DFT results

Experimentally, As2Se3 (phase not stated) at ambient pressure has an electron mass of 0.36 m_e. HSE06+D3 gives As2Se3 (C2/m) (pressure: 4.5 GPa) a CBM effective mass of 0.20 m₀.

In experiments on Fe0.9Ge0.1 (α solid solution, Im-3m), the density is 7.97 g/cm³ (heat treated at 1000 C). PBEsol predicts that Fe9Ge (C2/m) (moments aligned ferromagnetically) has a lattice parameter a of 11.98 Å, a lattice constant b of 3.987 Å, a unit cell dimension c of 4.892 Å, a mass density of 8.492 g/cc, a mean nearest-neighbour (NN) spacing of 2.422 Å and a β (conventional cell) of 105.8 degrees.

optB88-vdW gives Zr2TiS6 (P-31m) (P-31m order with 33% unlike pairs) (remark: doubtful: it includes the strain energy of another functional's geometry) an energy relative to the P-31m ordering with 67% unlike pairs of 3.811 meV/atom.

OFR2 predicts that Ta5Mn4Co (P4/mmm) has a net magnetic moment μ of 0.16 μB/atom.